DFT results

crystal  system  method  remark  result
gaseous HfCl(OMe)3  name: chlorotrimethoxohafnium  r2SCAN-D4//ωB97X-D3(BJ)  not checked against measurements  vertical ionization potential 9.14 eV; adiabatic ionization energy (AIE) 9.24 eV
gaseous SnMe(vinyl)  name: methyl(vinyl)tin  r2SCAN-D4//ωB97X-D3(BJ)  not checked against measurements  vertical ionization potential 7.89 eV; adiabatic ionization energy (AIE) 7.57 eV; vertical EA 0.91 eV; adiabatic electron affinity E<sub>ea</sub> 1.06 eV; VDE (anion) 1.08 eV
gaseous MoO2Cl(NEtMe)  name: chloro(ethylmethylamido)dioxomolybdenum  B2GP-PLYP-D3(BJ)//ωB97X-D3(BJ)  not checked against measurements  vertical ionization potential 9.44 eV; vertical EA 0.27 eV; adiabatic electron affinity E<sub>ea</sub> 1.35 eV; VDE (anion) 2.14 eV
gaseous AlHEt2  name: diethylhydridoaluminium  r2SCAN-D4//ωB97X-D3(BJ)  this method's mean absolute error is over its lab check's limit  vertical ionization potential 8.77 eV
gaseous SiMeCl  name: chloro(methyl)silicon  r2SCAN-D4//ωB97X-D3(BJ)  not checked against measurements  vertical ionization potential 8.71 eV; adiabatic ionization energy (AIE) 8.29 eV; vertical EA 0.84 eV; VDE (anion) 1.17 eV
gaseous CuHF  name: fluorohydridocopper  ωB97M-V//ωB97X-D3(BJ)  not checked against measurements  vertical ionization potential 12.13 eV; adiabatic IE with rearrangement upon ionization 7.10 eV; vertical EA 2.90 eV; adiabatic electron affinity E<sub>ea</sub> 2.96 eV; VDE (anion) 3.06 eV
gaseous SiCl2(SMe2)  name: dichloro(dimethyl sulfide)silicon  r2SCAN-D4//ωB97X-D3(BJ)  not checked against measurements  vertical ionization potential 8.04 eV; adiabatic ionization energy (AIE) 7.34 eV; adiabatic electron affinity (AEA) with the anion as a loose complex of fragments 0.83 eV; E(neutral) − E(anion) at the optimised anion geometry (weakly bound fragments) 1.85 eV
gaseous GaBr3(C2H4)  name: tribromo(ethylene)gallium  ωB97M-V//ωB97X-D3(BJ)  not checked against measurements  vertical ionization potential 10.39 eV; adiabatic ionization energy (AIE) 9.61 eV; adiabatic electron affinity E<sub>ea</sub> 2.08 eV; VDE (anion) 3.39 eV
gaseous W(CO)2(NH3)  name: amminedicarbonyltungsten  B2GP-PLYP-D3(BJ)//ωB97X-D3(BJ)  not checked against measurements  vertical ionization potential 6.81 eV; adiabatic ionization energy (AIE) 6.59 eV; vertical EA 0.79 eV; adiabatic electron affinity E<sub>ea</sub> 0.98 eV; VDE (anion) 1.08 eV
gaseous SiCl3(OMe)  name: trichloro(methoxy)silane  B2GP-PLYP-D3(BJ)//ωB97X-D3(BJ)  not checked against measurements  vertical ionization potential 11.53 eV; adiabatic ionization energy (AIE) 10.72 eV; adiabatic electron affinity E<sub>ea</sub> 0.29 eV; VDE (anion) 2.50 eV
gaseous SnH3(iPr)  name: trihydrido(isopropyl)tin  PBE0-D3(BJ)//ωB97X-D3(BJ)  not checked against measurements  vertical ionization potential 9.34 eV; adiabatic ionisation potential (AIP) for forming the cation as weakly bound fragments 8.22 eV
gaseous Zn(NH2)  name: amidozinc  PBE0-D3(BJ)//ωB97X-D3(BJ)  not checked against measurements  vertical ionization potential 8.07 eV; adiabatic ionization energy (AIE) 8.02 eV; vertical EA 1.04 eV; adiabatic electron affinity E<sub>ea</sub> 1.13 eV; VDE (anion) 1.21 eV
gaseous TeCl  name: tellurium monochloride  ωB97M-V//ωB97X-D3(BJ)  not checked against measurements  vertical ionization potential 8.94 eV; adiabatic ionization energy (AIE) 8.89 eV; vertical EA 2.16 eV; VDE (anion) 2.36 eV
gaseous TiCl3(OSiH3)  name: trichloro(siloxo)titanium  B2GP-PLYP-D3(BJ)//ωB97X-D3(BJ)  not checked against measurements  vertical ionization potential 11.26 eV; vertical EA 1.54 eV; adiabatic electron affinity E<sub>ea</sub> 2.25 eV; VDE (anion) 2.85 eV
gaseous WClBr4  name: tetrabromochlorotungsten  B2GP-PLYP-D3(BJ)//ωB97X-D3(BJ)  not checked against measurements  vertical ionization potential 8.09 eV; adiabatic ionization energy (AIE) 8.03 eV; vertical EA 3.05 eV; adiabatic electron affinity E<sub>ea</sub> 3.30 eV; VDE (anion) 3.38 eV
gaseous HfMeF2  name: difluoro(methyl)hafnium  ωB97M-V//ωB97X-D3(BJ)  not checked against measurements  vertical ionization potential 7.68 eV; adiabatic ionization energy (AIE) 7.26 eV; vertical EA 0.85 eV; adiabatic electron affinity E<sub>ea</sub> 0.90 eV; VDE (anion) 0.95 eV